{"formula": "amorphous hydrogenated silicon-rich nitride (SiN:H) with 13 atomic percent hydrogen (simulation cell Si52N56H16)", "case": "reaction Si-H + HBr → Si-Br + H2 of one molecule with one Si-H bond, for the bond that gave the lowest TS in the search", "xc": "r²SCAN on r²SCAN+rVV10 geometries", "remark": "barely checked against measurements; the glass is a bond-switching model; probably about 0.2 eV too low, to judge by coupled cluster on molecules; the molecule may have easier ways to react", "activation barrier (from the molecule's lowest state beside the bond) [eV]": 0.32}